Crystal & System & Functional & Remark & Core-level Cl 2p3/2 binding-energy shift relative to Cl bonded to Al in gaseous AlMe2Cl [eV] \\
\hline
α-cristobalite SiO2(101) with 4.9 single silanols per nm² & Cl atom (in CH3AlClO3; bonded to Al; accepting an H bond from O) of the adsorbed product of the step O-AlMeCl* + O3 → O-AlCl(CH2-OOOH)* (earlier: AlMe2Cl monomer binds at O-H and loses Me as CH4), coverage 0.61 per nm² & PBEsol ΔSCF on r2SCAN+rVV10 geometries & not checked against measurements; the product may have lower forms & -0.43 \\